## Al9Ir3Gd2 [Cmcm]
r²SCAN results
net magnetic moment μ: 0.00 μB per atom

## Fe9Nb2Hf [R-3m]
r²SCAN results
magnitude of the Hf spin magnetic moment with spin-orbit coupling: 0.42 μB
magnitude of the Nb spin magnetic moment with spin-orbit coupling: 0.67 μB
net spin moment μ_S from a spin-orbit calculation: 18.58 μB per formula unit

## CuK2Rb3Sb2 [R-3m]
r2SCAN+rVV10 results
CBM effective mass: 0.22 m_e

## ZrTlCs2OF5 [I4mm]
r²SCAN results
m_h* (ab plane): 8.8 m_e
m*_h,∥c: 0.39 m_e